{"formula": "gas-phase ligand-exchange reaction Nb(CH₃)₃Cl₂ + AlH₃ → NbH(CH₃)₂Cl₂ + AlH₂(CH₃)", "xc": "PBE0-D3(BJ)//ωB97X-D3(BJ)", "remark": "not checked against measurements; the saddle lies below the separated products", "enthalpy of the singlet transition state relative to the separated reactants at 298 K [kJ/mol]": -65.6}
{"formula": "zinc-blende BP", "sg": "F-43m", "case": "W on B's site, charge +1, 2 unpaired electrons", "xc": "HSE06 (partly with r2SCAN force constants) + T-matrix", "remark": "not checked against measurements; leaves out scattering by the defect's spin or reorientation; from a small supercell, whose images affect the defect strongly", "resonance frequency for phonon scattering [THz]": 2.6}
{"formula": "4H-SiC", "case": "interstitial cobalt atom (Coᵢ), N↑ − N↓ equivalent to 2 μB at q = +1 and 1 μB at q = 0, higher-lying local minimum at q = 0", "xc": "DD-r2SCAN", "remark": "one charge is never the lowest (negative U); one vibration describes it poorly; from an extrapolated curve; such barriers missed their lab check, and real ones can be far lower", "classical barrier to electron trapping by the defect in charge state +1, from configuration-coordinate curves [eV]": 0.02, "Marcus activation energy for electron capture by the defect in charge state +1 [eV]": 0.01, "Eb (Marcus), hole capture, q = 0 [eV]": 0.58}
{"formula": "amorphous In-Ga-Zn oxide (In:Ga:Zn = 1:1:4)", "case": "O atom (bonded to 1 Ga and 3 Zn; 3.86 Å from the defect) at interstitial H (charge -1; as H on metal; nearest metals Ga at 1.6 Å, Zn at 2.6 Å, Zn at 2.9 Å, Zn at 3.0 Å and Zn at 3.0 Å)", "xc": "HSE06 on r2SCAN geometries", "remark": "such values missed their lab check; a learned potential made the glass; usually not the lowest form at this charge; the sign means little, as η is near 1", "C_Q(¹⁷O) [MHz]": -2.69}
{"formula": "(Zn, Ge)-codoped w-GaN with Zn on 8.33% and Ge on 8.33% of cation sites", "case": "fully relaxed, single Ga₄₀Zn₄Ge₄N₄₈ SQS, single domain", "xc": "HSE06", "remark": "not checked against measurements", "stress-form piezoelectric constant (e33) [C/m2]": 0.72, "stress-form piezoelectric constant (e31) [C/m2]": -0.41, "stress-form piezoelectric constant (e15) [C/m2]": -0.28, "e31,f [C/m2]": -0.59}
{"formula": "the reaction Pt(MeCp)* → Pt(cyclo[C(CH2)CHCHCHCH])* + H* on Si-terminated PtSi(011) (axes b < a < c)", "xc": "rev-vdW-DF2", "remark": "this method missed its lab check", "Ea from the adsorbed reactant [eV]": 0.59}
{"formula": "w-GaN:Y with Y at 16.7% of cation sites", "case": "(0001) thin film, -1% epitaxial strain, one Ga₄₀Y₈N₄₈ SQS supercell, lowest unconstrained path found for ferroelectric switching of 48 f.u.", "xc": "r2SCAN+rVV10", "remark": "not checked against measurements", "ferroelectric switching energy barrier [meV per formula unit]": 97.1}
{"formula": "HfO₂/SiO₂/strained-Si₀.₅Ge₀.₅(001) stack (Si in-plane lattice parameter)", "case": "Si atom (bonded to 4 O at 1.60 to 1.63 Å; 2.5 Å into the amorphous SiO2 from the SiO2/HfO2 interface nearest the channel's upper face) in a stack", "xc": "PBEsol ΔSCF on HSE06 geometries", "remark": "atoms' shifts narrowly missed their lab check; one small model of the interface; the alloy is an ordered stand-in; the frozen core made Si's shifts 12% too large in test molecules; includes this model's interface dipole", "ΔEB(Si 2p) referenced to the average line position inside the Si₀.₅Ge₀.₅ [eV]": 3.27, "initial-state ΔBE(Si 2p) vs. mean line in the Si₀.₅Ge₀.₅ interior [eV]": 1.11, "final-state contribution to the Si 2p core-level shift relative to the mean line inside the Si₀.₅Ge₀.₅ [eV]": 2.16}
{"formula": "Al1 Li1", "sg": "Fd3̄m", "case": "aluminum interstitial (Alᵢ)", "xc": "r2SCAN + defect scattering theory", "remark": "not checked against measurements; may not be converged with the cell's size; a host atom left its site as it relaxed; another form has nearly the same energy", "dρ_0/dc (c → 0) [μΩ cm per at.%]": 45.3}
{"formula": "amorphous Si₄₆N₃₂C₂₆H₂₈ (SiCN:H, [H] = 21 at.%)", "case": "one N2 molecule, bottleneck in one amorphous cell, ringed by 11 Si, 5 C and 6 N atoms, centred 1.77 Å from the closest atom of the unperturbed matrix, shortest contact d(N–H) = 2.08 Å", "xc": "r2SCAN+rVV10", "remark": "not checked against measurements; the glass is a bond-switching model; for the intact gas, which may also react with the glass; the top is approximate, as no saddle converged", "permeation barrier (highest point on the lowest-barrier path through the glass, relative to the free gas) [eV]": 0.64, "zero-point contribution to the permeation barrier [eV]": 0.04}
{"formula": "Rh1 Si1(111) surface", "sg": "Pnma", "case": "outer planes as cut: Rh/Si2/Rh/Si at depths of 0.0/0.1/0.3/0.4 Å, axes: 5.6 × 3.1 × 6.4 Å", "xc": "optB88-vdW//rev-vdW-DF2", "remark": "not checked against measurements", "WF [eV]": 5.00}
{"formula": "the aqueous cleavage of the Sn-O bond of Sn(OH)3-OGa(OH)2(H2O) (a cluster model of an oxide of In, Ga, Zn or Sn, such as IGZO or ITO) by HF2⁻", "case": "3 further explicit waters, etchant at 1 mol/L, a path on which the metal first binds the new group", "xc": "ωB97M-V/C-PCM//B3LYP-D4", "remark": "this method missed its lab check; the metal has fewer neighbors than in many solids, so may react far more easily than its film; the metal may hold too few waters; ωB97M-V's barriers on metals are below measured ones; forms with a further bridge, which can be much lower, were left out", "largest free energy barrier at 25 °C measured from the reactants or any preceding minimum [kJ/mol]": 51.7, "log10 of the Eyring rate constant per bond (s⁻¹) at 25 °C and 1 M etchant": 3.7}
{"formula": "Zn at the Σ11 (113)[1-10] symmetric tilt grain boundary in fcc Rh", "case": "substituting for Rh, 2.78 solute atoms per nm²", "xc": "LAK + Landauer transport", "remark": "the same calculation in r2SCAN missed its lab check on pure metals' clean boundaries; may not be converged", "change in specific resistance relative to the clean grain boundary [fΩ m²]": 0.117, "specific resistance [fΩ m²]": 0.303, "average reflection probability R [%]": 42.0, "specific Landauer conductance (per unit area) [×10¹⁵ S/m²]": 1.385}
{"formula": "RuCp2 adsorbed on Ru(10-15)", "xc": "RPBE//rev-vdW-DF2", "remark": "the same calculation in rev-vdW-DF2 missed its lab check; some starts fell apart, so it may be short-lived", "chemisorption or physisorption energy (negative if bound) [eV]": -0.62, "formation energy, ΔE_form, using solid Ru, CH₄ gas and H₂ gas as references [eV]": 12.38}
{"formula": "gaseous SiH(SiH3)2⁻", "case": "singlet, anion of: hydridobis(silyl)silicon", "xc": "ωB97X-D3(BJ)", "central atom–ligand distance d(Si–H) [Å]": 1.530, "Si-Si distance (center to ligand) [Å]": 2.333, "H-Si-Si angle (at the central atom) [degrees]": 93, "Si-Si-Si angle (at the central atom) [degrees]": 90}
{"formula": "Ga₂O₃ with an amorphous structure", "case": "O atom (bonded to 3 Ga; 2.66 Å from the defect) at an O vacancy holding one H (charge +1; as H on metal; the missing O was bonded to 4 Ga; nearest metals Ga at 1.8 Å, Ga at 2.1 Å, Ga at 2.2 Å, Ga at 2.3 Å and Ga at 3.4 Å)", "xc": "r2SCAN", "remark": "such values missed their lab check; a learned potential made the glass", "C_Q(¹⁷O) [MHz]": 5.57, "electric field gradient asymmetry parameter": 0.46}